We ran r²SCAN+rVV10 on the band of the rock of CH3 bonded to C (mixed with the Si-O stretch of O bonded to Al and Si; the 2nd highest in wavenumber of 5 such; 3 modes per cell) at the reacting site after the step O-SiMe3* + [AlMe2(OiPr)]2 → O-Al2Me3(OiPr)2* + SiMe4 (earlier: SiMe3(NMe2) binds at O-H and loses NMe2 as HNMe2) on α-cristobalite SiO2(101) surface with 4.9 single silanol groups per nm² (simulation cell of 1.6 nm²) (remark: such values missed their lab check in r2SCAN+rVV10; the product may have lower forms) and found that its ω_harm (intensity-weighted mean) is 1132 cm-1.